Computed values

formula	symmetry	case	functional	result
Rh4Ni3 intermetallic	Cm	at a pressure of 5 GPa	DFT-r2SCAN	longest Ni–X distance (X = first-shell neighbor) 2.676 Å; relative volume change -1.997 %
titanium nickel germanide Ti3Ni4Ge4	Immm	-	DFT-r2SCAN	longest Ni–X distance (X = first-shell neighbor) 2.774 Å
NiPt3Te4	Fmmm	+3% biaxial strain in the (001) plane	DFT-r2SCAN	longest Ni–X distance (X = first-shell neighbor) 2.530 Å; perpendicular strain ε⊥ along the (001) normal -2.325 %
NbFeIrNi	Pmmm	-3% biaxial strain in the (001) plane	DFT-PBEsol	longest Ni–X distance (X = first-shell neighbor) 2.652 Å; perpendicular strain ε⊥ along the (001) normal 2.865 %
hafnium nickel silicide HfNiSi3	P2/m	-1.6% (100) biaxial strain	DFT-r2SCAN	longest Ni–X distance (X = first-shell neighbor) 2.257 Å; perpendicular strain ε⊥ along the (100) normal 1.221 %
Zr2CoNi3Ge3	Amm2	-	DFT-r2SCAN	longest Ni–X distance (X = first-shell neighbor) 2.920 Å
Co2PtNi intermetallic	Pmma	-	DFT-PBEsol	longest Ni–X distance (X = first-shell neighbor) 2.685 Å
SrCa7Ni4	P1	+3% biaxial strain in the (100) plane	DFT-r2SCAN	longest Ni–X distance (X = first-shell neighbor) 2.322 Å; perpendicular strain ε⊥ along the (100) normal -1.876 %
Fe7Ni intermetallic	Pmmm	+2% (100) biaxial strain	DFT-PBEsol	longest Ni–X distance (X = first-shell neighbor) 2.453 Å; perpendicular strain ε⊥ along the (100) normal -2.313 %
PtNiSi2	Pm	-0.8% biaxial strain in the (001) plane	DFT-r2SCAN	longest Ni–X distance (X = first-shell neighbor) 2.842 Å; perpendicular strain ε⊥ along the (001) normal 0.794 %
NiAgCuAl intermetallic	Pmmm	+3% (001) biaxial strain	DFT-r2SCAN	longest Ni–X distance (X = first-shell neighbor) 2.725 Å; perpendicular strain ε⊥ along the (001) normal -3.602 %